Calculated properties

Crystal, Symmetry, System, Theory, Remark, Result
CsKLi2ZrSe4, P2, -2% uniaxial strain along [100], HSE06, -, theoretical energy gap 3.36 eV
BaSrLaHfO6, "Cm, no. 8", -, r2SCAN, -, heat of formation -3.20 eV/atom
Zn3Se2Te, "Imm2, no. 44", -, SevenNet-l3i5+D3(BJ) (machine-learned potential), -, heat of formation -0.57 eV/atom
ScAs3Te6, "R3m, no. 160", -, SCAN, doubtful: it includes the strain energy of another functional's geometry, heat of formation -0.32 eV/atom